Computed values

reaction InCl2(NSi2H6)(g) + e⁻ → InCl(NSi2H6)⁻(g) + Cl(g); ωB97M-V//ωB97X-D3(BJ) (remark: not checked against measurements); thermochemical threshold Eth(0 K): 0.55 eV
the gas-phase dissociative ionization e⁻ + VBr3 → VBr2⁺ + Br + 2 e⁻; r²SCAN-D4//ωB97X-D3(BJ) (remark: not checked against measurements); thermochemical threshold Eth(0 K): 11.72 eV